HfSeH2 [R3m] / MACE-MPA-0 (machine-learned potential) / minimum optical phonon frequency ω_min at the Γ point (imaginary modes negative): 147.3 cm⁻¹
ordered HfSe0.75S0.25 [C2] / PET-OMat-S (machine-learned potential) / minimum optical phonon frequency ω_min at the Γ point (imaginary modes negative): 93.81 cm⁻¹
WMoRuIr5 [Pmm2] / PET-OMAD-S (machine-learned potential) / minimum optical phonon frequency ω_min at the Γ point (imaginary modes negative): 109.2 cm⁻¹
Ba3Sb2P [P-62m] / MACE-MPA-0 (machine-learned potential) / minimum optical phonon frequency ω_min at the Γ point (imaginary modes negative): 52.11 cm⁻¹